Calculated properties

Ta12Cu3Ni (space group I4/mmm) was studied in r²SCAN, where its density of states within about 0.4 eV of the Fermi energy equals 0.831 states/eV per atom. Within r²SCAN, BaSrRh2O6 (space group P3m1) (biaxially strained by +2.4% in the (0001) plane) is found to have a unit-cell edge length a of 5.807 Å, a c-axis lattice parameter of 5.014 Å, a ρ_calc of 5.973 g/cc, a nearest-neighbor distance averaged over all atoms of 2.135 Å, a minimum first-shell distance around Rh of 1.999 Å and a longest center-to-vertex distance in the Rh coordination polyhedron of 2.026 Å. Within r²SCAN, Pb3ZnS4 (space group R-3m) is found to have a volume of 23.8 A^3/atom. BaRhAsO6 (space group P-31c) was studied in r²SCAN, where its ρ_calc equals 5.307 g/cc, its nearest-neighbor distance averaged over all atoms equals 1.950 Å, its unit-cell edge length a equals 5.073 Å, its c-axis lattice parameter equals 11.55 Å and its As-site bond length averaged over the 6 nearest neighbours equals 1.845 Å.